DFT results

C (Fd-3m), Pd on C's site, charge +1, spin 1/2, about C3v symmetry, nucleus: C with 4 C at 1.52 to 1.54 Å, 3.64 Å from the atom with the most spin, mean of 3 alike / HSE06 / isotropic ¹³C hyperfine coupling a 8.73 MHz / axial ¹³C hyperfine coupling b (A∥ = a + 2b) 1.43 MHz / net spin on the atom (in its Voronoi cell) 0.009 electrons / net s spin on the atom (in its PAW sphere) 0.001 electrons / net p spin on the atom (in its PAW sphere) 0.006 electrons
HfO₂ layer on the (001) surface of silicon, Si atom (bonded to 1 O at 1.62 Å, 1 N at 1.84 Å and 2 Si at 2.41 to 2.44 Å; bonded to the added N; 0.8 Å into the Si from the interface) at a Si dangling bond (backed by three Si) with N in place of the Si (charge 0; 1.2 Å into the Si from the interface) in a stack / HSE06 (remark: one small model of the interface) / intrinsic-atomic-orbital (IAO) charge of Si (ground state) 0.94 e
reaction Si₃H₈* → SiH₃SiH₂SiH₂* + H* on Si-terminated PtSi(011) (axes b < a < c) precovered with 6.3 Cl per nm², 1.58 nm² cell / optB88-vdW//rev-vdW-DF2 (remark: not checked against measurements; the surface itself rearranges) / reaction energy (each species adsorbed separately) 0.41 eV
hydroxylated m-ZrO₂(1̄11) with 4.5 bridging OH per nm², reaction O-H* + O-Zr(NEt2)3* → (O)2Zr(NEt2)2* + HNEt2 (later ligand exchange; following O-H* + Zr(NEt2)4 → O-Zr(NEt2)3* + HNEt2; the grafted Zr is bonded to two O of the surface), 1.33 nm² cell / r2SCAN+rVV10 (remark: charges from the smooth valence density) / Bader charge of the reacting O atom at the transition state -1.31 e / Bader charge of the reacting H atom at the transition state 0.57 e / Bader charge of the reacting N atom at the transition state -1.26 e